r²SCAN+rVV10 gives monoclinic La3PdN in P2/m a N 2p orbital occupancy per atom of 3.9 and a band center ε_2p − EF of occupied N states of -3.09 eV.

r2SCAN predicts that trigonal BaScIO6 in P312 has an O 2p orbital occupancy per atom of 5.0 and a barycentre of the filled part of the O 2p band referenced to the valence band edge Ev of -1.83 eV.

r2SCAN predicts that ScTa2B6 in P6/mmm has a Sc 3d orbital occupancy per atom of 2.1, a band center ε_3d − EF of occupied Sc states of -4.08 eV, a Ta 5d orbital occupancy per atom of 3.9, a band center ε_5d − EF of occupied Ta states of -4.71 eV, a B 2p orbital occupancy per atom of 2.5 and a band center ε_2p − EF of occupied B states of -6.01 eV.

r2SCAN gives orthorhombic Mg2ScO2(BO3) in Pbam a Sc 3d orbital occupancy per atom of 1.2, a barycentre of the filled part of the Sc 3d band referenced to the valence band edge Ev of -2.24 eV, a B 2p orbital occupancy per atom of 1.0, a barycentre of the filled part of the B 2p band referenced to the valence band edge Ev of -4.30 eV, an O 2p orbital occupancy per atom of 5.2 and a barycentre of the filled part of the O 2p band referenced to the valence band edge Ev of -2.11 eV.

r²SCAN+rVV10 predicts that orthorhombic Cs2BaZnBi2 in Pmc2_1 has a Cs 5p orbital occupancy per atom of 6.0, a band center ε_5p − EF of occupied Cs states of -10.54 eV, a Ba 5p orbital occupancy per atom of 6.0, a band center ε_5p − EF of occupied Ba states of -13.92 eV, a Zn 3d orbital occupancy per atom of 10 and a band center ε_3d − EF of occupied Zn states of -7.41 eV.

r2SCAN gives hexagonal Gd7Pt3 in P6_3mc a Gd 5d orbital occupancy per atom of 2.1, a band center ε_5d − EF of occupied Gd states of -1.94 eV, a Gd 4f orbital occupancy per atom of 7.0, a band center ε_4f − EF of occupied Gd states of -5.63 eV, a Pt 5d orbital occupancy per atom of 8.9 and a band center ε_5d − EF of occupied Pt states of -3.72 eV.

r2SCAN predicts that tetragonal YCuSb2 in P4/nmm has a Sb 5p orbital occupancy per atom of 3.7 and a band center ε_5p − EF of occupied Sb states of -3.23 eV.

r²SCAN+U predicts that orthorhombic Ca2LaMn2O7 in Cmcm has an O 2p orbital occupancy per atom of 5.1 and a band center ε_2p − EF of occupied O states of -3.85 eV.

r2SCAN predicts that Ti2Rh5Sn in Pbam has a Sn 5p orbital occupancy per atom of 2.8 and a band center ε_5p − EF of occupied Sn states of -4.02 eV.

r2SCAN predicts that LaCoGa in Pnma has a Ga 4s orbital occupancy per atom of 1.2, a band center ε_4s − EF of occupied Ga states of -6.37 eV, a Ga 4p orbital occupancy per atom of 2.2 and a band center ε_4p − EF of occupied Ga states of -2.10 eV.

r²SCAN+rVV10 gives Cs2AgAlCl6 in P-3m1 a Cs 5p orbital occupancy per atom of 6.0, a barycentre of the filled part of the Cs 5p band referenced to the valence band edge Ev of -7.11 eV, an Ag 4d orbital occupancy per atom of 9.9, a barycentre of the filled part of the Ag 4d band referenced to the valence band edge Ev of -1.75 eV, an Al 3p orbital occupancy per atom of 1.6 and a Cl 3p orbital occupancy per atom of 5.6.

r2SCAN gives La2RhCu3Sn4 in P-4m2 a Cu 3d orbital occupancy per atom of 9.7, a band center ε_3d − EF of occupied Cu states of -3.37 eV, a Sn 5s orbital occupancy per atom of 1.4, a band center ε_5s − EF of occupied Sn states of -7.67 eV, a Sn 5p orbital occupancy per atom of 2.9 and a band center ε_5p − EF of occupied Sn states of -2.93 eV.

r2SCAN predicts that tetragonal MgRh2Sn2 in P4/mbm has a Rh 4d orbital occupancy per atom of 8.6, a band center ε_4d − EF of occupied Rh states of -2.78 eV, a Sn 5s orbital occupancy per atom of 1.4, a band center ε_5s − EF of occupied Sn states of -8.51 eV, a Sn 5p orbital occupancy per atom of 2.8 and a band center ε_5p − EF of occupied Sn states of -3.95 eV.

r2SCAN predicts that Sc2CoAs in P21/m has a Sc 3d orbital occupancy per atom of 1.9, a band center ε_3d − EF of occupied Sc states of -1.98 eV, a Co 3d orbital occupancy per atom of 8.0, a band center ε_3d − EF of occupied Co states of -1.56 eV, an As 4s orbital occupancy per atom of 1.6 and a band center ε_4s − EF of occupied As states of -11.81 eV.

r2SCAN predicts that monoclinic Y3Ni2Si4 in C2/m has an Y 4d orbital occupancy per atom of 2.2, a band center ε_4d − EF of occupied Y states of -2.64 eV, a Ni 3d orbital occupancy per atom of 8.9, a band center ε_3d − EF of occupied Ni states of -2.20 eV, a Si 3p orbital occupancy per atom of 3.0 and a band center ε_3p − EF of occupied Si states of -3.11 eV.

r²SCAN+rVV10 predicts that C8H5ClIN3 in Pna21 has a C 2p orbital occupancy per atom of 2.7, a barycentre of the filled part of the C 2p band referenced to the valence band edge Ev of -4.99 eV, a H 1s orbital occupancy per atom of 0.7, a barycentre of the filled part of the H 1s band referenced to the valence band edge Ev of -6.06 eV, a N 2p orbital occupancy per atom of 3.1 and a barycentre of the filled part of the N 2p band referenced to the valence band edge Ev of -4.91 eV.

r2SCAN predicts that tetragonal Sr2Pd3CuGe4 in P-4m2 has a Ge 4p orbital occupancy per atom of 3.2 and a band center ε_4p − EF of occupied Ge states of -2.98 eV.

r2SCAN gives tetragonal CeMgPa2O8 in I-4m2 a Pa 5f orbital occupancy per atom of 1.5, a barycentre of the filled part of the Pa 5f band referenced to the valence band edge Ev of -1.63 eV, an O 2p orbital occupancy per atom of 4.7 and a barycentre of the filled part of the O 2p band referenced to the valence band edge Ev of -1.97 eV.

r²SCAN+rVV10 predicts that triclinic C17H13AgClN3O4S in P-1 has a Cl 3p orbital occupancy per atom of 5.0 and a barycentre of the filled part of the Cl 3p band referenced to the valence band edge Ev of -3.81 eV.

r2SCAN gives UNiC2 in P4/nmm a U 6d orbital occupancy per atom of 2.6, a band center ε_6d − EF of occupied U states of -4.15 eV, a U 5f orbital occupancy per atom of 2.8, a band center ε_5f − EF of occupied U states of -1.03 eV, a Ni 3d orbital occupancy per atom of 8.7 and a band center ε_3d − EF of occupied Ni states of -2.60 eV.

r²SCAN+rVV10 predicts that ZrTa2Te6 in C2/m has a Te 5p orbital occupancy per atom of 4.2 and a band center ε_5p − EF of occupied Te states of -3.20 eV.

r2SCAN predicts that tetragonal HfZr3Pt2 in P4mm has a Hf 5d orbital occupancy per atom of 3.0, a band center ε_5d − EF of occupied Hf states of -2.17 eV, a Zr 4d orbital occupancy per atom of 3.0, a band center ε_4d − EF of occupied Zr states of -1.99 eV, a Pt 5d orbital occupancy per atom of 8.9 and a band center ε_5d − EF of occupied Pt states of -4.05 eV.

r²SCAN+rVV10 gives orthorhombic RbK2CdCl5 in Immm a Cl 3p orbital occupancy per atom of 5.8 and a barycentre of the filled part of the Cl 3p band referenced to the valence band edge Ev of -1.16 eV.

r²SCAN+rVV10 gives tetragonal Ba2Cu3AgSb4 in P-4m2 a Ba 5p orbital occupancy per atom of 6.0, a band center ε_5p − EF of occupied Ba states of -13.53 eV, a Cu 3d orbital occupancy per atom of 9.8, a band center ε_3d − EF of occupied Cu states of -2.95 eV, an Ag 4d orbital occupancy per atom of 9.8 and a band center ε_4d − EF of occupied Ag states of -5.02 eV.

r2SCAN gives orthorhombic BaPd2Sn in Pmmn a Sn 5p orbital occupancy per atom of 3.1 and a band center ε_5p − EF of occupied Sn states of -2.75 eV.

r²SCAN+rVV10 gives triclinic TeSe in P1 a Te 5s orbital occupancy per atom of 1.9, a barycentre of the filled part of the Te 5s band referenced to the valence band edge Ev of -11.18 eV, a Te 5p orbital occupancy per atom of 3.9, a barycentre of the filled part of the Te 5p band referenced to the valence band edge Ev of -3.06 eV, a Se 4p orbital occupancy per atom of 4.2 and a barycentre of the filled part of the Se 4p band referenced to the valence band edge Ev of -3.30 eV.

r²SCAN+rVV10 predicts that tetragonal Sc2SnTe in I4_1/amd has a Sc 3d orbital occupancy per atom of 1.8, a band center ε_3d − EF of occupied Sc states of -2.08 eV, a Sn 5s orbital occupancy per atom of 1.5, a band center ε_5s − EF of occupied Sn states of -7.27 eV, a Sn 5p orbital occupancy per atom of 3.4 and a band center ε_5p − EF of occupied Sn states of -1.66 eV.

r2SCAN gives rhombohedral Ca3Ag4 in R-3 an Ag 4d orbital occupancy per atom of 9.9 and a band center ε_4d − EF of occupied Ag states of -5.09 eV.

r²SCAN+rVV10 predicts that monoclinic SbN2Se2 in C2/m has a Sb 5s orbital occupancy per atom of 1.7, a band center ε_5s − EF of occupied Sb states of -9.27 eV, a Sb 5p orbital occupancy per atom of 2.1, a band center ε_5p − EF of occupied Sb states of -4.14 eV, a N 2p orbital occupancy per atom of 3.0 and a band center ε_2p − EF of occupied N states of -6.71 eV.

r2SCAN gives HfZrAs2 in P63mc a Hf 5d orbital occupancy per atom of 3.1, a Zr 4d orbital occupancy per atom of 3.1, a band center ε_4d − EF of occupied Zr states of -3.11 eV, an As 4s orbital occupancy per atom of 1.5, a band center ε_4s − EF of occupied As states of -11.95 eV and an As 4p orbital occupancy per atom of 3.8.

r²SCAN+U predicts that rhombohedral Li2Fe3PtO8 in R-3m has a Fe 3d orbital occupancy per atom of 5.6, a band center ε_3d − EF of occupied Fe states of -6.14 eV, a Pt 5d orbital occupancy per atom of 7.5, a band center ε_5d − EF of occupied Pt states of -3.94 eV, an O 2p orbital occupancy per atom of 5.1 and a band center ε_2p − EF of occupied O states of -3.32 eV.

r2SCAN gives triclinic Bi2O2(SO3) in P1 a Bi 6s orbital occupancy per atom of 1.8, a barycentre of the filled part of the Bi 6s band referenced to the valence band edge Ev of -8.88 eV, a Bi 6p orbital occupancy per atom of 1.4, a barycentre of the filled part of the Bi 6p band referenced to the valence band edge Ev of -4.03 eV, a S 3p orbital occupancy per atom of 2.0 and a barycentre of the filled part of the S 3p band referenced to the valence band edge Ev of -5.96 eV.